Computed values

When a neutral Se-on-S antisite defect in Li3PS2Se2 in Fmm2 (32-atom cell) is calculated with PBE, the max. displacement of host atoms is 0.137 angstrom.

We ran PBE on Bi3V3N8 in Pm and found that its unit-cell edge length a is 7.850 angstrom, its cell length b is 3.385 angstrom and its lattice constant c is 9.391 angstrom.